Simulation summary

| Crystal | System | Method | m(Cl) within the atomic spheres at t = 10.26 fs [μ_B] | m(Cl) within the atomic spheres at t = 22.49 fs [μ_B] | m(Cl) within the atomic spheres at t = 37.43 fs [μ_B] | m(Cl) within the atomic spheres at t = 55.65 fs [μ_B] | m(Cl) within the atomic spheres at t = 76.33 fs [μ_B] | m(Cl) within the atomic spheres at t = 99.82 fs [μ_B] |
|---|---|---|---|---|---|---|---|---|
| monolayer MoS2 with 2.9 Cl per nm² added | recoil ejection of Cl from the surface, single trajectory, Cl bonded to 2 Mo atoms of the slab and 4.29 Å lower than the highest atom, given 4.789 eV of kinetic energy along the outward normal, 1.40 nm² supercell, T = 0 K | r2SCAN molecular dynamics | 0.02 | 0.05 | 0.15 | 0.24 | 0.25 | 0.31 |